Computed values

monoclinic KO3I(1 0 0) surface [P21/m], thickness t = 8.3 Å by HSE06 => calculated smallest direct gap 4.777 eV [experiment: bulk KO3I (P1): optical gap 4.02 eV (single crystal, 298 K, optical absorption edge)]
6R-TaS2 [R3m] by optB86b-vdW => density of states within about 0.4 eV of the Fermi level 0.538 states/eV per atom
tetragonal NbIr [P4/mmm], Ag-on-Ir substitution, 1 out of 16 by HSE06 => density of states within about 0.4 eV of the Fermi level 0.578 states/eV per atom
tetragonal Al5P4Sb(1 0 0) surface [I-4], thickness t = 17.7 Å by r²SCAN+rVV10 (remark: doubtful: it includes the strain energy of another functional's geometry) => surface energy 1.59 J/m²